First-principles data

Q: What does HSE06 on r2SCAN geometries give for a Ga atom (bonded to 4 O; 3.92 Å from the defect) at an O vacancy holding one H (charge -1; as H on metal; the missing O was bonded to 1 In and 2 Ga; nearest metals Ga at 1.4 Å, In at 1.9 Å, Ga at 2.1 Å, In at 3.4 Å and Ga at 3.5 Å) in amorphous oxide with a metal composition of In:Ga:Zn = 1:4:1 (remark: such values missed their lab check; a learned potential made the glass; metals trap two of the electrons, and in HSE06 such forms are almost never as stable as charge +1)?
A: The ⁷¹Ga quadrupolar coupling constant C_Q is 14.4 MHz.

Q: What does RPBE give for an O vacancy near the interface of amorphous La2O3 on amorphous SiO2 (1.8 Å into the amorphous La2O3 from interface 1, total charge 0, reaction: the O vacancy + H2 → 2 H on its cations) (remark: one path at one site in one model; a lower spin state wasn't relaxed; not checked against measurements)?
A: The energy of the reaction-path starting point relative to the neutral site and H₂ at infinite separation is 0.48 eV and the energy at the top of the minimum-energy path relative to the unreacted neutral site and isolated H₂ is 0.73 eV.

Q: What does RPBE on rescaled r2SCAN geometries give for B diffusing interstitially in cubic copper (Cu) in Fm3̄m (remark: the same calculation in r2SCAN missed its lab check on diffusivities)?
A: The migration energy for three-dimensional diffusion excluding zero-point energy is 0.85 eV and the ZPE-corrected 3D migration barrier (ZPE from r2SCAN) is 0.82 eV.

Q: What does PBE0-D3(BJ)//ωB97X-D3(BJ) give for the product complex of the gas-phase protolysis Rh(acac)(cod) + HCl → Rh(cod)Cl + Hacac (singlet; Hacac: acetylacetone (enol), acac: acetylacetonate, cod: 1,5-cyclooctadiene) (remark: not checked against measurements)?
A: The ΔH(298 K) relative to separated reactants is -50.2 kJ/mol.